DFT results

Formula & Case & Method & Remark & Smallest S-Co spacing around the S solute [Å] & Smallest S-Si spacing around the S solute [Å] & Bader charge of the sulfur solute [e] & Atomic volume of the S solute (Voronoi) [Å^3] \\
\hline
S substituting for Si at the coincidence interface of Si-terminated CoSi2(111) with N-terminated wurtzite AlN(000-1) & lowest-energy site, one solute atom per 1.10 nm², 9:13 surface unit cell match, twist angle 13.9°, AlN strain 0.7% and 0.7% & r2SCAN & an idealized interface, with no sites tried inside the AlN & 2.20 & 2.23 & -1.02 & 14.7 \\